DFT results

crystal & case & theory & remark & isotropic ¹¹⁵In hyperfine coupling [MHz] & principal ¹¹⁵In hyperfine value (smallest in size) [MHz] & principal ¹¹⁵In hyperfine value (middle in size) [MHz] & principal ¹¹⁵In hyperfine value (largest in size) [MHz] \\
\hline
amorphous InGaZnO$_{4}$ (a-InGaZnO$_{4}$) & In atom (neighbours O at 2.08, 2.12, 2.23, 2.33 and 2.35 Å; nearest metal Ga at 2.83 Å; 3.31 Å from the defect) with the most spin in its sphere at an O vacancy holding one H (charge 0; as H on metal; the missing O was bonded to 1 In, 2 Ga and 1 Zn; nearest metals Ga at 1.8 Å, Zn at 2.1 Å, In at 2.3 Å, Ga at 2.4 Å and In at 3.3 Å) & r²SCAN & not checked against measurements; a learned potential made the glass; it may ionize in a larger cell; this method's Ga and In couplings were 30 to 70% too small in two measured radicals; the isotropic part lacks core polarization; this form is never the stable one in HSE06 & 3241 & 3182 & 3186 & 3354 \\